DFT results

We ran PBEsol on a neutral In-on-Nb antisite in In2TaNbN4 [P-6m2] (32-atom cell) and found that its density of states within about 0.4 eV of the Fermi energy is 0.208 states/eV per atom.
When Te(Ir) in tetragonal Ba2IrO4 [#139] (on 1 of 5 sublattice sites) is calculated with HSEsol, the density of states within about 0.4 eV of the Fermi energy is 0.207 states/eV per atom.
When ScRuPtSn [I-4m2] is calculated with rev-vdW-DF2, the density of states within about 0.4 eV of the Fermi energy is 0.303 states/eV per atom.
We ran HSE12s on SrCuZn [P-62m] and found that its density of states within about 0.4 eV of the Fermi energy is 0.510 states/eV per atom.
When Mn(Hf) in AlB2-type HfB2 (on 1 of 8 sublattice sites) is calculated with r²SCAN, the density of states within about 0.4 eV of the Fermi energy is 0.109 states/eV per atom, the cell spin magnetic moment is 3.418 μ_B and the largest local magnetic moment (spin contribution) is 3.621 μ_B.
We ran r²SCAN on Al(i)× in hexagonal Sc3PtGa2Al3 [#189] (27-atom supercell) and found that its density of states within about 0.4 eV of the Fermi energy is 0.361 states/eV per atom.
We ran PBEsol on V(P)× (site 2 of 4) in rhombohedral Cu4GaP10 [#160] (30-atom supercell) and found that its density of states within about 0.4 eV of the Fermi energy is 0.237 states/eV per atom.
When a neutral Ni vacancy in TiV2NiSi2 [R-3m] (24-atom cell) is calculated with optB88-vdW, the density of states within about 0.4 eV of the Fermi energy is 1.079 states/eV per atom.